| compound | case | method | Wiberg bond order from Hg to the ligand's amine N | Wiberg bond order from Hg to hydroxide |
|---|---|---|---|---|
| monocation [Hg(NH2OH)(OH)(H2O)2]⁺ in water solution | distorted seesaw, singlet, ligand bound by 1 amine N, protonated at O on N; ligand, in any protonation state: hydroxylamine | ωB97M-V/SMD//B3LYP-D4 with no outer waters | 0.34 | 0.48 |